DFT results

[DFT (PBEsol)] S1 Se1 Zr1, sheet (remark: doubtful): VBM depth below vacuum = 5.75 eV
[DFT (PBEsol)] Cl4 Mn1 Na2 (010) surface in Pbam, 11.8-Å-thick slab: VBM depth below vacuum = 5.35 eV
[r2SCAN meta-GGA] B4 Th1 Ti1 in Cmmm, neutral V_B defect (site 1 of 3), relative to the pure elements, supercell of 24 atoms: formation energy E_f = 3.06 eV
[DFT (PBE)] WC-type MoC (11-20) surface, 7.2-Å-thick slab: work function = 4.20 eV; vs measured: MoC (phase not stated): work function = 3.8 eV